| crystal | symmetry | system | method | result | measured |
|---|---|---|---|---|---|
| Rb2HfI5Cl | I4mm | - | SevenNet-0 (machine-learned potential) | E_f -1.49 eV/atom | - |
| Co | Fm-3m | (111) surface, 12.2 Å film | PET-OMat-S (machine-learned potential) | surface formation energy 2.06 J/m^2 | Co (Fm-3m): mean surface energy 2.282 J/m² (high temperature, near melting point) |
| Ni4TiSiO8 | F-43m | - | HSEsol | theoretical largest spacing between adjacent energy levels near the Fermi level 4.078 eV; theoretical energy of the lowest unoccupied state relative to the highest occupied state 4.078 eV; largest local spin magnetic moment μ_spin 1.682 μ_B | - |
| beta-tin(IV) nitride | - | (0001) facet, slab thickness = 5.2 Å | PBEsol | mean nearest-neighbour distance 2.011 Å; separation of the film's two opposite outermost atomic planes 4.799 Å; shortest nearest-neighbor distance 1.939 Å | - |